First-principles data

We ran r2SCAN+rVV10 on monoclinic MnCa5P4 (Cm) (remark: not the ground state) and found that its highest spin magnetic moment among all atomic sites is 4.221 μ_B.
When a hexagonal CmCl3(0001) slab (P63/m) (8.2 Å film) is calculated with optPBE-vdW, the highest spin magnetic moment among all atomic sites is 6.752 μ_B.
When Sn_Ni in rhombohedral NiInO3 (R3c) (1 in 8) is calculated with DFT (r2SCAN), the highest spin magnetic moment among all atomic sites is 1.357 μ_B.
When a trigonal MnNaCs2H6(11-20) slab (P-3m1) (9.3 Å film) is calculated with hybrid DFT (HSE06), the highest spin magnetic moment among all atomic sites is 1.787 μ_B.
We ran r2SCAN+rVV10 on Cs2CuMnI6 (I4/mmm) and found that its highest spin magnetic moment among all atomic sites is 4.342 μ_B.
When the (110) surface of MoCo3Al2 (P4/mmm) (3.9 Å film) is calculated with PBEsol+SOC (remark: doubtful), the highest spin magnetic moment among all atomic sites is 1.003 μ_B.
We ran DFT (PBEsol) on P_O in rhombohedral K2H6PbO6 (R-3) (1 in 24) (remark: doubtful: two programs disagree under PBEsol) and found that its highest spin magnetic moment among all atomic sites is 0.146 μ_B.
We ran DFT (r2SCAN) on neutral V_As (site 2 of 3) in monoclinic Al5GaAs3Sb3 (Pm) (24-atom cell) and found that its highest spin magnetic moment among all atomic sites is 0.111 μ_B.
When Zn substituting for Ni in BiNiF6 (R-3) (1 in 4) is calculated with HSEsol (remark: doubtful: the cells may differ in a second way, such as a distortion that only some of them made, so their differences needn't come from the stated change), the highest spin magnetic moment among all atomic sites is 0.898 μ_B.
We ran DFT (r2SCAN) on N_O in hexagonal lanthanum yttriate (P6/mmm) (1 in 18) (remark: doubtful) and found that its highest spin magnetic moment among all atomic sites is 0.760 μ_B.
When Ruddlesden-Popper Mn2Sr3O7 is calculated with r2SCAN+rVV10 (remark: not the ground state), the highest spin magnetic moment among all atomic sites is 2.556 μ_B.
We ran hybrid DFT (HSE06) on orthorhombic erbium orthochromite (Pnma) and found that its highest spin magnetic moment among all atomic sites is 2.974 μ_B. When it is measured, the ordered moment is 5.2 μB (orthorhombic perovskite, for Er, neutron diffraction).